[HSE06+SOC] ZnTe0.625Se0.375/Zn0.25Cd0.75S0.875Te0.125 interface on a (110) InP substrate: conduction band step from the first layer to the second layer = -0.878 eV, valence band step from the second layer to the first layer = 0.752 eV, calculated band gap of the first layer = 1.838 eV, calculated band gap of the second layer = 1.713 eV
[r2SCAN+rVV10] Pb (001) in contact with Ti-terminated 211 MAX-structured Ti2AlN (0001): work of interfacial separation per unit area = 2.64 J m⁻², work of adhesion (capped at twice the metal surface energy) = 0.93 J m⁻², wetting angle = 0 degrees, equilibrium interfacial distance d_0 = 2.43 Å
[r2SCAN] BAs (001)–Ti interface: specific interfacial energy = -1.09 J m⁻²
[r2SCAN] CaF2/Si(111) heterojunction with C replacing an interfacial Si atom, 1.95×10¹⁴ per cm² (remark: an idealized interface; this method failed its lab check): impurity energy at the interface relative to the Si interior = -0.02 eV, dopant-induced potential step at the CaF2/Si interface (positive when CaF2 bands rise relative to Si) = 0.02 eV
[r2SCAN+rVV10] Pm-3m TiTc(110) on Fd-3m La2Zr2O7(110) (remark: this method failed a lab check: work of separation): interface separation energy = 1.32 J m⁻²
[r2SCAN+rVV10 with HSE06 band edges] Ta (110) (Im-3m) on Mg2PN3 (100) (Cmc21) (remark: this method failed a lab check: a barrier's change between two metals on one substrate): Schottky barrier Φ_n = 2.42 eV, Schottky barrier Φ_p = 2.73 eV
[r2SCAN+rVV10 with HSE06 band edges] P-3m1 Ba5Ta4O15(0001) on Fd-3m MgRh2O4(111): valence band step from the substrate to the film = -2.16 eV, conduction band step from the substrate to the film = -0.92 eV
[HSE06] I-42d CdSiAs2(110) on I-42d CdGeAs2(110) (remark: not checked against measurements): valence band step from the substrate to the film = -0.25 eV, conduction band step from the substrate to the film = 0.76 eV
[r2SCAN+rVV10 with HSE06 band edges] Pmn21 Cu2MgSiS4(010) on Fm-3m Cs2ZrCl6(111): valence band step from the substrate to the film = 2.31 eV, conduction band step from the substrate to the film = 0.49 eV
[r2SCAN+rVV10 with dielectric-dependent hybrid r2SCAN band edges] CuInSe2 (110) (I-42d)/AlInAs2 (112) (P-4m2) [zincblende (110)] stack, fit 2 (remark: not checked against measurements): valence band step from the substrate to the film = 0.02 eV, conduction band step from the substrate to the film = -0.80 eV
[HSE06+SOC] CdTe0.3125Se0.6875/Hg0.6875Mg0.3125Se0.0625Te0.9375 interface on a (110) CdTe0.3125Se0.6875 substrate: conduction band step from the first layer to the second layer = 0.073 eV, valence band step from the second layer to the first layer = -0.616 eV, calculated band gap of the first layer = 1.142 eV, calculated band gap of the second layer = 0.598 eV
[r2SCAN+rVV10 with HSE06 band edges] Ba2ZnAs2 (010) (Ibam)/HoAuSn (100) (F-43m) stack (remark: 4f levels left out): valence band step from the substrate to the film = -0.99 eV, conduction band step from the substrate to the film = 0.09 eV
[r2SCAN+rVV10] CaSnF6 (11-20) (R-3) covered by Mo2N (001) (I41/amd) (remark: this method failed a lab check: work of separation): interface separation energy = 1.90 J m⁻²
[r2SCAN+rVV10] Ia-3 Dy2O3(110) on F-43m CdS(110): interface separation energy = 0.82 J m⁻², shortest interatomic distance across the interface = 2.19 Å, interface dipole (ID) = -1.77 eV
[r2SCAN+rVV10 with HSE06 band edges] PtTe (0001) (R-3m) on ZrO2 (001) (P42/nmc) (remark: this method failed a lab check: a barrier's change between two metals on one substrate): Schottky barrier Φ_n = 2.30 eV, Schottky barrier Φ_p = 3.39 eV
[r2SCAN+rVV10 with HSE06 band edges] C2/c Li3TaO4(001) on R-3m CuCrO2(1-102): valence band step from the substrate to the film = -2.22 eV, conduction band step from the substrate to the film = 0.67 eV
[r2SCAN+rVV10] Ca (001) in contact with CrB-structured VB (111): work of interfacial separation per unit area = 2.08 J m⁻², work of adhesion (capped at twice the metal surface energy) = 1.10 J m⁻², wetting angle = 0 degrees, equilibrium interfacial distance d_0 = 2.12 Å
[r2SCAN+rVV10 with HSE06 band edges] Ag (111) (Fm-3m) on Ca2Ta2O7 (110) (Fd-3m) (remark: this method failed a lab check: a barrier's change between two metals on one substrate): Schottky barrier Φ_n = 1.64 eV, Schottky barrier Φ_p = 2.07 eV
[r2SCAN] Si (111)–Er5Si3 interface, with segregated Zr: specific interfacial energy = 0.36 J m⁻²
[r2SCAN+rVV10] Al3Sc (111) in contact with FeB-structured TiB (210): equilibrium interfacial distance d_0 = 1.82 Å
[r2SCAN with HSE06 band edges] AlGaN2 (0001)–HfGe interface (remark: this method failed its lab check): Schottky barrier Φ_n = 1.81 eV, Schottky barrier Φ_p = 2.38 eV
[HSE06] CuAlTe2 (001) (I-42d)/InP (100) (F-43m) stack, fit 2 (remark: not checked against measurements): valence band step from the substrate to the film = 0.85 eV, conduction band step from the substrate to the film = 1.57 eV
[r2SCAN] a-Be0.7Hf0.3O1.3 on top of 4H-SiC (remark: a learned potential made the glass): insulator density = 5.580 g cm⁻³, ε_inf (insulator) = 3.294
[r2SCAN+rVV10] Sr2Ta2O7 (010) (Cmcm) covered by NbGe2 (10-10) (P6222) (remark: this method failed a lab check: work of separation): interface separation energy = 1.05 J m⁻²